[LDA] C4H5N3O2 in P1, #1, +1.5% [100] uniaxial strain: calculated band gap = 2.25 eV
[MS1] Co2Au2GaSb in P-6m2, #187: calculated band gap = 0.00 eV
[GGA-PBEsol] Mg4Zn3CdSe8 in C2: calculated direct band gap = 1.739 eV
[HSE12s] BaTeF6 in C2: calculated direct band gap = 6.190 eV, median ħω of optical transitions = 12.02 eV